zinc-blende InP, +0.8% uniaxial strain parallel to [001] / GFN1-xTB (tight binding) / strain energy per atom 0.253 meV atom⁻¹ / tension-positive uniaxial stress 0.379 GPa
Mo$_{2}$CoNiP$_{2}$ (space group P$\bar{6}$2m, no. 189), sheared by +4.5% between the [0001] and [1$\bar{1}$00] axes / SevenNet-0 (machine-learned potential) / strain energy per atom 2.139 meV atom⁻¹ / τ 1.692 GPa